Computed values

crystal, space group, functional, E_form [eV atom⁻¹]
Sc4Ge3, I-43d, r2SCAN, -0.93
Ga3Mg3Li, "C2/m, No. 12", r2SCAN, -0.17